the interface between Al0.7Si0.3O0.37N0.86 and GaN was studied in r²SCAN (remark: a learned potential made the glass), where its volumetric mass density of the gate dielectric equals 2.993 g cm⁻³ and its insulator's high-frequency relative permittivity ε∞ equals 3.777.

the interface between Ti0.7Mg0.3O1.7 and In2AsP was studied in r²SCAN (remark: a learned potential made the glass; this method failed its lab check), where its volumetric mass density of the gate dielectric equals 3.322 g cm⁻³ and its insulator's high-frequency relative permittivity ε∞ equals 4.204.